Calculated properties

CuGe2SiAs4 (Fmm2) was studied in DFT (r2SCAN), where its quadrupole coupling size (Ge) equals 10.6 MHz, its highest NQR line (Ge) equals 1.76 MHz, its field gradient Vzz (Si) equals -0.85 ×10²¹ V/m² and its field gradient's asymmetry (Si) equals 0.03.

Within r2SCAN+rVV10, tetragonal La4CBi2 (I4/mmm, #139) is found to have an absorption of a small sphere in water (400 to 700 nm) of 13 μm²/μm³ and an absorption of a small sphere in water (700 to 1350 nm) of 10 μm²/μm³.

orthorhombic Cs2BiTe3 (Cmcm, #63) was studied in r2SCAN+rVV10, where its interband ε2 (3 eV) equals 8.3 and its interband ε2 (5 eV) equals 4.9.

Within DFT (r2SCAN), TiNbMn4 (R3m) is found to have a site moments (Ti) of -0.69 μB and a site moments (Nb) of -0.54 μB.

trigonal CaI2·6H2O (P321, #150) was studied in r2SCAN+rVV10, where its electron effective mass equals 0.39 electron masses.

tetragonal ordered SrNi2Sb0.5As1.5 (P-4m2, #115) was studied in DFT (r2SCAN), where its states at the Fermi level per eV per atom of its element (Sr 4d) equals 0.34, its states at the Fermi level per eV per atom of its element (Ni 3d) equals 0.79, its states at the Fermi level per eV per atom of its element (Sb 5s) equals 0.067, its states at the Fermi level per eV per atom of its element (Sb 5p) equals 0.34, its states at the Fermi level per eV per atom of its element (As 4s) equals 0.051 and its states at the Fermi level per eV per atom of its element (As 4p) equals 0.44.

trigonal V8Ga4CN3 (P-3m1, #164) was studied in DFT (r2SCAN), where its resistivity times mean free path along worst axis equals 73.0 ×10⁻¹⁶ Ω m².

Within DFT (r2SCAN), orthorhombic Sc4PtAu3 (Pmmm, #47) is found to have a unscreened plasma energy of free electrons of 5.64 eV, a least unscreened plasma energy over polarisations of 5.45 eV, a lowest plasmon of 11.97 eV, a plasmonic quality −ε1/ε2 at 633 nm of 0.76, a sunlight absorbed by an opaque piece of 39 % and a daylight through a 10 nm film of 62 %.

Within r2SCAN+rVV10, trigonal Rb3Br2Cl (P-3m1, #164) is found to have an energy above hull of 6 meV/atom, a cohesive energy of 3.21 eV/atom and a density of 3.26 g/cm³.

orthorhombic Sr2AlSnS5 (Cmc21, #36) was studied in DFT (r2SCAN), where its formation energy equals -1.56 eV per atom.

tetragonal SrZnGa3 (I-4m2, #119) was studied in DFT (r2SCAN), where its nearest neighbours (Ga–Ga) equals 2.54 Å, its nearest neighbours (Zn–Ga) equals 2.61 Å and its nearest neighbours (Sr–Ga) equals 3.31 Å.

Within DFT (r2SCAN), orthorhombic Sc2Zn3Ga4 (Cmce, #64) is found to have a field gradient Vzz (Sc) of 2.69 ×10²¹ V/m², a field gradient's asymmetry (Sc) of 0.10, a quadrupole coupling size (Sc) of 14.3 MHz and a highest NQR line (Sc) of 3.06 MHz.